Computed values

With LDA, we obtain for a substitutional Pt impurity at the Ge site in magnesium orthogermanate (Fd-3m) (1 out of 8) a cell spin magnetic moment of 1.999 μ_B and a highest spin moment of any atom of 1.011 μ_B.

Calculations on Ni substituting for Al in delafossite AgAlO2 (R-3m) (14.3% Ni) with r²SCAN-L yield a cell spin magnetic moment of 1 μ_B and a highest spin moment of any atom of 0.907 μ_B.

Calculations on a neutral vacancy on the Zn sublattice (next to 4 S) in Cd3Zn3S4Se2 (P-4m2) (24 atoms per supercell) with mTASK (remark: doubtful: the moment doesn't fit the electron count, so bands are partly filled on this k-mesh) yield a cell spin magnetic moment of 1.833 μ_B and a highest spin moment of any atom of 0.251 μ_B.

With PBEsol, we obtain for a substitutional Cl impurity at the O site (site 1 of 2) in Ca2VO3 (Immm) (1 out of 24) a cell spin magnetic moment of 1 μ_B and a highest spin moment of any atom of 2.448 μ_B.